Simulation summary

amorphous SiO2 with 4.1 OH groups/nm², reacted AlHMe2 (split into C2H6Al (on O) and H (on Si)), adsorbed at an areal density of 0.69/nm²
functional: r2SCAN on r2SCAN+rVV10 geometries
remark: one small patch, and a learned potential made the glass; the surface is metastable, as it has a lower form; other products may be lower
adsorbate-induced VL shift vs. the surface before adsorption: -0.12 eV

amorphous Al2O3 with 7.2 OH groups/nm², intact adsorbed BuNH2, adsorbed at an areal density of 0.90/nm²
functional: r2SCAN on r2SCAN+rVV10 geometries
remark: one small patch, and a learned potential made the glass; the surface is metastable, as it has a lower form
adsorbate-induced VL shift vs. the surface before adsorption: -0.72 eV